Computed values

crystal; system; theory; remark; result
amorphous SiO2 bearing 4.1 OH groups per square nanometer; "surface O atom (bonded to Si, and to Hf of the adsorbate; 0.4 Å below the adsorbate-free surface's top heavy atom) beside the adsorbed product of the step O-H* + O-Hf(NEtMe)3* → (O)2Hf(NEtMe)2* + HNEtMe (earlier: Hf(NEtMe)4 binds at O-H and loses NEtMe as HNEtMe), surface coverage 0.69 nm⁻²"; PBEsol ΔSCF on r²SCAN+rVV10 geometries; "its lab check passed, but had no case like this; one small patch, and a learned potential made the glass; the surface is metastable, as it has a lower form; the product may have lower forms"; "O 1s XPS binding energy referred to the vacuum level of the surface before adsorption and calibrated to a single measured peak 536.83 eV; XPS chemical shift of O 1s from the substrate component -1.33 eV"
hydroxylated monoclinic HfO2(-111) surface (2.3 terminal OH/nm², 2.3 bridging OH/nm²); "surface O atom (bonded to 3 Hf, and to Hf of the adsorbate; 1.5 Å below the adsorbate-free surface's top heavy atom) beside the adsorbed product of the step O-H* + HfCl4 → O-HfCl3* + HCl, surface coverage 0.76 nm⁻²"; HSE06 ΔSCF on r²SCAN+rVV10 geometries; "its lab check passed, but had no case like this; the product may have lower forms"; "O 1s XPS binding energy referred to the vacuum level of the surface before adsorption and calibrated to a single measured peak 535.18 eV; XPS chemical shift of O 1s from the substrate component -0.02 eV"
bare (0001) surface of α-Al2O3; "O atom (bonded to C and Si; one of 3 alike) of intact adsorbed Si(OEt)4, surface coverage 0.73 nm⁻²"; r²SCAN ΔSCF on r²SCAN+rVV10 geometries; its lab check passed, but had no case like this; "O 1s XPS binding energy referred to the vacuum level of the surface before adsorption and calibrated to a single measured peak 538.03 eV; XPS chemical shift of O 1s from the substrate component 2.69 eV; O 1s initial-state shift vs. the substrate line 2.04 eV; relaxation contribution to the O 1s chemical shift with respect to the substrate peak 0.65 eV"